First-principles data

With HSE06, we obtain for tetragonal InAsS4 [#82] (window: 150 450) a dominant Raman peak position (HSE06, 150–450 cm⁻¹ window) of 264 1/cm, a HSE06-calculated scattering efficiency S of the strongest Raman band in the 150–450 cm⁻¹ region of 1215.7 10⁻⁹ per cm and steradian, a total Raman dS/dΩ (HSE06, non-LO modes, 150–450 cm⁻¹) of 2053.3 10⁻⁹ per cm and steradian, an area of the most intense Raman band in the 150–450 cm⁻¹ range as a percentage of the full-spectrum area (HSE06) of 36 % and a maximum phonon frequency ω_max at Γ (HSE06, no NAC) of 424 1/cm. Calculations on AgGe2Br5 [C2/m] (window: 150 450) with HSE06+D3 yield a dominant Raman peak position (HSE06, 150–450 cm⁻¹ window) of 164 1/cm, a HSE06-calculated scattering efficiency S of the strongest Raman band in the 150–450 cm⁻¹ region of 5922.4 10⁻⁹ per cm and steradian, a total Raman dS/dΩ (HSE06, non-LO modes, 150–450 cm⁻¹) of 6458.7 10⁻⁹ per cm and steradian, an area of the most intense Raman band in the 150–450 cm⁻¹ range as a percentage of the full-spectrum area (HSE06) of 63 % and a maximum phonon frequency ω_max at Γ (HSE06, no NAC) of 218 1/cm.